First-principles data

According to r²SCAN+rVV10, Rh3SbTe5 (P212121) has a D_calc of 8.80 g/cc, an energy above the convex hull of competing phases of 20 meV atom⁻¹, an E_coh per atom of 4.13 eV/atom and a total DOS at the Fermi energy of 0.59 per eV per atom. According to GGA-PBEsol, TiNb2Fe4Al (P4/mmm) has a D_calc of 7.81 g/cc, an energy above the convex hull of competing phases of 46 meV atom⁻¹ and a total DOS at the Fermi energy of 0.57 per eV per atom. According to HSE, Sc2CaO4 (Fd-3m) has a theoretical VBM–CBM gap of 5.6 eV. According to r²SCAN+U, MnNi5Li2O8 (P42/mmc) (element: Li) has a mean Li–host binding energy of 3.99 eV, an average voltage for complete lithium deintercalation of 3.99 V, a (V_filled − V_empty)/V_empty for Li insertion of 2.7 %, an energy above competing phases after complete Li removal of 78 meV atom⁻¹ and a largest strain induced by complete lithium deinsertion of 1.4 %. According to r²SCAN, Ca3LaZrNb3O12 (Pc) has a magnetization M of 0.0 Bohr magnetons per atom. According to r²SCAN+rVV10, Bi4SnCr2 (P4/mbm) has an atomic volume of 26 Å³/atom. At the r²SCAN+rVV10 level, AlCu3P2 (P42/mcm) shows an atomic volume of 14 Å³/atom. At the r²SCAN+rVV10 level, Zn2Cd2CuNi (Amm2) shows a magnetization M of 0.0 Bohr magnetons per atom. At the r²SCAN+U+rVV10 level, Fe2Ge2O3Cl8 (P-3) shows a D_calc of 2.38 g/cc and an energy above the convex hull of competing phases of 303 meV atom⁻¹. According to r²SCAN+U, Rh2Ga3FeCu4O11 (P3m1) has an atomic volume of 11 Å³/atom. According to r²SCAN, a (201)-oriented Y2BaTe4 surface (Pnma) (remark: may be polar) has a surface formation energy of 0.6 J/m2. At the r²SCAN level, MoBa2O4 (I4/mmm) shows an E_form of -2.7 eV/atom. According to r²SCAN, RuTlO3 (Fd-3m) has a compression modulus of 125 GPa. According to r²SCAN+rVV10, PdSb2 (Pnnm) has a D_calc of 8.20 g/cc, an E_coh per atom of 3.69 eV/atom and a total DOS at the Fermi energy of 0.409 per eV per atom. When PdSb2 (pyrite, Pa-3) is measured, the density is 8.625 g/cm³ (298 K). According to r²SCAN+rVV10, a (11-22)-oriented SnGaSb surface (P63/mmc) has a surface formation energy of 0.7 J/m2. At the r²SCAN+U level, Ni2BaCl6 (Pnma) shows a magnetization M of 0.0 Bohr magnetons per atom. According to r²SCAN+rVV10, the (101) surface of AsTe (P21/c) has a surface formation energy of 0.3 J/m2. At the r²SCAN level, CsK4BaMg8Ga8(NO)F48·2H2O (P1) shows a theoretical VBM–CBM gap of 2.2 eV. According to GGA-PBEsol, V6Ta2Sr7KO24 (R-3m) has an atomic volume of 12 Å³/atom. According to r²SCAN+rVV10, FeLa2S4 (C2/m) has a D_calc of 4.70 g/cc, an energy above the convex hull of competing phases of 68 meV atom⁻¹ and an E_coh per atom of 5.57 eV/atom. When FeLa2S4 (monoclinic superstructure) is measured, the density is 4.98 g/cm³ (X-ray density, X-ray diffraction). According to r²SCAN+rVV10, MgSi2Se5 (P-1) has an E_form of -0.7 eV/atom. According to r²SCAN, NiAuS2 (R-3m) has a magnetization M of 0.0 Bohr magnetons per atom. According to r²SCAN, MoBaO3 (P63/mmc) has a shear modulus of 66 GPa and a modulus of elasticity of 173 GPa. When MoBaO3 (cubic perovskite, Pm-3m) is measured, the shear modulus is 94 GPa. At the r²SCAN level, a (301)-oriented Au4Ti surface (I4/m) shows a surface formation energy of 1.3 J/m2.